LDA on r2SCAN+rVV10 geometries gives a capacitor at V = 0 (film: wurtzite Zn0.67Mg0.33O (0001), both electrodes: TaN (111) with Ta termination) (monodomain film with 8 cation planes, chemically ordered with the minority cation in zigzag chains, lattice mismatch taken up by straining the rocksalt TaN) (remark: the same calculation in HSE06 missed its lab check; an interface reacted; carriers spilled into the film in r2SCAN+rVV10, so barriers and fields reflect a pinned band edge, not the interface) a Φn (P pointing away from the interface) of -0.22 eV, an electron barrier height for polarization directed toward the interface of -0.61 eV, a hole injection barrier at the electrode from which the polarization points away of 1.89 eV and a p-type SBH (polarization into the interface) of 2.27 eV.